compound	space group	case	theory	remark	result
Ru	P6₃/mmc	free-standing 1.07 nm thick (0001) film, 5 atomic layers, with 7.9 F atoms/nm² adsorbed in an ordered layer on the top face, 300 K, current along [1-100]	RPBE on rescaled r²SCAN geometries	not checked against measurements	ballistic electrical conductance per unit transverse length 20.2 G₀/nm; ballistic conductance normalised to cross-sectional area 1.45 ×10¹⁵ S/m²; ballistic conductance per unit area relative to bulk 1.05; conductivity normalised by its bulk value at the same constant τ 0.783; fraction of the adsorbate-free film's ballistic conductance along the same lattice direction 0.847
SiCl2 adsorbed on amorphous Al2O3 with 7.2 OH per nm²	-	coverage 0.90 per nm², reacted: SiOHCl2 (with OH from the surface, on Al)	r²SCAN+rVV10	not checked against measurements; one small patch, and a learned potential made the glass; the surface is metastable, as it has a lower form; other products may be lower	reactive chemisorption energy, gas-phase reference (negative = exothermic) -2.04 eV
the aqueous cleavage of the Si-N bond of Si(NH2)3-NHSiF3 (a cluster model of silicon nitride) by HF2⁻	-	3 further explicit waters, etchant at 1 mol/L, associative path	LC-ωPBE-D3(BJ)/SMD//B3LYP-D4	this method missed its lab check; the change with temperature is unreliable; probably overstates the barrier, as another protonated group would leave first; ωB97M-V's Si-N barriers are far below those from measured etch rates	log10 of the Eyring rate constant per bond (s⁻¹) at 80 °C and 1 M etchant 1.7
CH3CHC adsorbed on Si-terminated ZrSi2(021) (axes c < a < b)	-	-	rev-vdW-DF2	-	adsorbate net charge from Bader charge analysis -1.26 e; ΔΦ upon adsorption (1 adsorbate per 0.92 nm²) -0.49 eV; harmonic ν_max of the adsorbate 3022 cm^-1
nitrogen outdiffusion at the rhodium (100) surface	-	1.7 N atoms/nm², from its most stable site 2.15 to 4.3 Å deep to that up to 2.15 Å deep	rev-vdW-DF2	-	E_a (overall, without ZPE) 1.40 eV; ZPE correction to E_a 0 eV; frequency factor at 300 °C 5.7e+12 s⁻¹
shorted capacitor of monoclinic (P21/c) Hf0.5Zr0.5O2 (001) between Ti-ended TiN(111) electrodes	-	8 cation planes thick, ordered alloy, clamped to the polar phase's lattice, twofold axis a along the polar phase's long axis, rock-salt TiN strained to fit the film, abrupt single-domain model	TASK on r²SCAN+rVV10 geometries	the same calculation in HSE06 missed its lab check	mean of the top- and bottom-electrode barrier heights for electrons 0.74 eV; Φ_Bp (mean of top and bottom interfaces) 4.42 eV
dissociation of adsorbed CH₂CH into adsorbed CH₂C and H on Mo(321)	-	-	optB88-vdW//rev-vdW-DF2	not checked against measurements	surface reaction energy ΔE, each adsorbate in its own cell -0.54 eV
magnesium- and germanium-codoped wurtzite GaN, with 4.17% and 4.17% of cation sites occupied, respectively	-	stress-free, one quasi-random Ga44Mg2Ge2N48 cell	r²SCAN+rVV10	not checked against measurements	κ_⊥ (static, perpendicular to c, fixed strain) 9.54; ε_∥(0) for E ∥ c at fixed strain 10.52